Simulation summary

## RaLu2O4 in Fd-3m
HSE06 results
calculated band gap: 3.9 eV

## caesium hexafluoroarsenate in R-3
HSE06 results
calculated band gap: 8.3 eV

## LiBe2(BO3)F2 in R32
HSE06 results
calculated band gap: 8.2 eV

## potassium pyrosulphate in C2/c
GW (G₀W₀@r2SCAN) results
calculated band gap: 9.5 eV

## Ca2YSbO6 in R3
r2SCANh results
calculated band gap: 5.6 eV

## Na3Mn2Sb2As2 in P4mm
PBE results
calculated band gap: 0.0 eV

## ScAlAs2 in I-42d
r2SCANh results
calculated band gap: 2.2 eV

## matlockite-type bismuth(III) oxyiodide
HSE06 results
calculated band gap: 2.3 eV
lab value: band gap = 1.75 eV (tetragonal matlockite (PbFCl type))

## RbICl4 in I4/mcm
PBE results
calculated band gap: 2.3 eV

## Cs2RbAs in P6_3/mmc
r2SCAN+rVV10 results
calculated band gap: 0.2 eV

## Rb3TeBr in R3c
HSE06 results
calculated band gap: 2.4 eV

## HgZnS2 in R3m
r2SCANh results
calculated band gap: 1.4 eV